Task: estimate the rev-vdW-DF2 result for K2SeS4 in P21212.
Answer: net magnetic moment μ 0.00 μ_B/atom

Task: estimate the r²SCAN+U, scaled to measurement result for CaTe₂O₅ in No. 60.
Answer: r2SCAN+U-derived photon energy of Mn(II) emission 2.12 eV

Task: estimate the HSE06+D3 result for ScAlTe3 in Cmc21.
Answer: calculated energy gap 1.23 eV

Task: estimate the r²SCAN+rVV10 result for Hf₂Si₃Te in No. 63.
Answer: net magnetic moment μ 0.00 μ_B/atom

Q: What does DFT (r2SCAN) give for HfTaC₂ in No. 129?
A: The net magnetic moment μ is 0.00 μ_B/atom.

Q: What does DD-RSH-CAM with spin-orbit coupling give for 2H-SnS₂?
A: The calculated DD-RSH-CAM direct–fundamental gap difference Eg,dir − Eg is 0.44 eV.

Task: estimate the DFT (r2SCAN) result for NiAuSn₈ in No. 21.
Answer: calculated energy gap 0.00 eV

Q: What does DFT (r2SCAN) give for a neutral Sc monovacancy (VSc) in Sc₉Hf₈Co₁₅ in No. 225 (Sc-rich conditions)?
A: The ΔEf is -0.05 eV.

Q: What does a learned potential, on slabs that it relaxed and DFT didn't give for Na₂ZnSn₂As₄ in No. 115?
A: The ⟨γ⟩_Wulff (MLIP-relaxed slabs, not DFT-relaxed) is 0.46 J m⁻², the percentage area of the dominant form in the equilibrium habit, from slabs optimised with a machine-learned interatomic potential and not DFT is 44 %, the flatness of the Wulff construction from slabs optimized with a machine-learned interatomic potential and not with DFT is 1.76, the Wulff shape elongation (MLIP-relaxed slabs, no DFT relaxation) is 1 and the Wulff shape sphericity (MLIP-relaxed slabs, no DFT relaxation) is 0.87.

Task: estimate the DFT (r2SCAN) result for Sc7W9C16 in R-3m.
Answer: formation enthalpy -0.40 eV per atom

Q: What does r²SCAN+U give for MnScAlO₄ in No. 62?
A: The η_OER is 0.57 V, the ΔG_O* − ΔG_OH* is 1.80 eV, the ΔG_OH* is 0.55 eV and the absolute difference between 1.6 eV and the free energy change of the OH-to-O step is 0.20 eV.

Task: estimate the DFT (r2SCAN) result for W₅Si₆ in No. 139.
Answer: shear modulus μ 185 GPa and Young modulus 445 GPa